{"compound": "H_i in amorphous InGaZnO4 with a low mass density of 4.75 g/cm³", "system": "168-atom sample no. 6, Fermi level at the conduction band minimum, against ½H2", "method": "DD-PBE0", "remark": "a learned potential made the glass; not checked against measurements; includes a lasting rearrangement of the glass", "formation energy of a hydroxyl with two nearby trapped electrons at the most stable site in charge state -1 [eV]": -1.16}
{"compound": "O-site vacancy in the amorphous phase of In2O3", "system": "180-atom sample no. 3, Fermi level at the conduction band minimum, against ½O2", "method": "DD-PBE0", "remark": "a learned potential made the glass; not checked against measurements", "formation energy at the most stable site in charge state +2 [eV]": 1.90, "formation energy at the most stable site in charge state 0 [eV]": 2.38}
{"compound": "interstitial H in a non-crystalline In-Ga-Zn mixed oxide (In:Ga:Zn = 1:1:2 by moles of metal)", "system": "162-atom sample no. 1, Fermi level at the conduction band minimum, against ½H2", "method": "DD-PBE0", "remark": "a learned potential made the glass; not checked against measurements", "formation energy at the most stable site in charge state +1 [eV]": -0.41, "E_form at the most stable site (q = -1, hydride only for q = -1) [eV]": 0.20}
{"compound": "interstitial H in a non-crystalline In-Ga-Zn mixed oxide (In:Ga:Zn = 1:3:2 by moles of metal)", "system": "168-atom sample no. 1, Fermi level at the conduction band minimum, against ½H2", "method": "HSE06 (relaxed in HSE06)", "remark": "a learned potential made the glass; not checked against measurements", "formation energy at the most stable site in charge state +1 [eV]": -0.73, "E_form at the most stable site (q = -1, hydride only for q = -1) [eV]": 0.36}
{"compound": "oxygen vacancy in amorphous In–Ga–O (In:Ga = 1:1)", "system": "180-atom sample no. 1, Fermi level at the conduction band minimum, against ½O2", "method": "DD-PBE0", "remark": "a learned potential made the glass; not checked against measurements; corrected for the glass's own relaxation", "formation energy at the most stable site in charge state +2 [eV]": 2.51}
{"compound": "interstitial H in a non-crystalline In-Ga-Zn mixed oxide (In:Ga:Zn = 1:4:1 by moles of metal)", "system": "174-atom sample no. 7, Fermi level at the conduction band minimum, against ½H2", "method": "DD-PBE0", "remark": "a learned potential made the glass; not checked against measurements; includes a lasting rearrangement of the glass", "formation energy of a hydroxyl with two nearby trapped electrons at the most stable site in charge state -1 [eV]": -0.01}
{"compound": "H interstitial in amorphous In-Zn-O (In:Zn = 5:1)", "system": "174-atom sample no. 6, Fermi level at the conduction band minimum, against ½H2", "method": "r2SCAN", "remark": "a learned potential made the glass; not checked against measurements", "formation energy at the most stable site in charge state +1 [eV]": -1.76, "E_form at the most stable site (q = -1, hydride only for q = -1) [eV]": 1.12}
{"compound": "interstitial H in a non-crystalline In-Ga-Zn mixed oxide (In:Ga:Zn = 4:1:1 by moles of metal)", "system": "174-atom sample no. 5, Fermi level at the conduction band minimum, against ½H2", "method": "HSE06 (relaxed in HSE06)", "remark": "a learned potential made the glass; not checked against measurements; corrected for the glass's own relaxation", "formation energy at the most stable site in charge state +1 [eV]": -1.23}